crystal	symmetry	case	theory	remark	result	lab value
PdS	P63/mmc	-	r2SCAN	doubtful	mean Fermi speed 3.476 10⁵ m/s	-
AgSnBi	I4mm	-	LDA	doubtful	mean Fermi speed 8.233 10⁵ m/s	-
ω-titanium	-	-0.5% uniaxial strain parallel to [0001]	HSE06	-	mean Fermi speed 2.245 10⁵ m/s; ΔE vs. the undeformed cell 0.374 meV atom⁻¹; uniaxial tensile stress (negative in compression) -1.524 GPa	-
iodine	I4/mmm, tetragonal	-	rev-vdW-DF2	doubtful	mean Fermi speed 12.07 10⁵ m/s	-
niobium nitride	Fm-3m, cubic	at the lattice parameters of HfN	LAK	-	mean Fermi speed 7.969 10⁵ m/s	-
L12 Cu3Pt	-	-3% uniaxial strain parallel to [110]	PBEsol	doubtful	mean Fermi speed 5.201 10⁵ m/s	-
Sc2ZrPd	P4/mmm	-1% biaxial strain in the (001) plane	PBEsol	-	mean Fermi speed 2.979 10⁵ m/s; ΔE vs. the undeformed cell 1.616 meV atom⁻¹; average of the two in-plane principal stresses (tension taken as positive) -1.399 GPa	-
WRhNi2	I4/mmm	-1.5% biaxial strain in the (100) plane	WC	-	mean Fermi speed 3.224 10⁵ m/s	-
L10 AuCu	P4/mmm, tetragonal	-0.8% uniaxial strain parallel to [110]	HSE06	doubtful	mean Fermi speed 11.18 10⁵ m/s	-
mercury selenide	P63/mmc, hexagonal	-	r2SCAN	-	mean Fermi speed 1.913 10⁵ m/s	-
L12 AuCu3	-	-	WC	doubtful	mean Fermi speed 8.231 10⁵ m/s	-
Sr2PtZn	R3m	-	optB86b-vdW	doubtful	mean Fermi speed 4.350 10⁵ m/s	-
Rh-Pd compound RhPd3	C2/m, monoclinic	-	PBEsol	-	mean Fermi speed 2.489 10⁵ m/s; energy relative to the Pmmn phase -48.40 meV atom⁻¹	-
Ni3Fe	I4/mmm	-	r2SCAN+rVV10	-	mean Fermi speed 2.829 10⁵ m/s; spin polarization around the Fermi energy -67.54 %; maximum atom-resolved spin moment 3.120 μ_B	Ni3Fe (Cu3Au type, Pm-3m): ordered moment = 2.97 μB (for Fe, ordered, neutron diffraction)
NaCl-type lanthanum monosulfide	-	-	r2SCAN+rVV10	doubtful	mean Fermi speed 7.308 10⁵ m/s	-
BaLa2Ir	R-3m	-0.5% biaxial strain in the (0001) plane	vdW-DF-cx	doubtful	mean Fermi speed 3.010 10⁵ m/s	-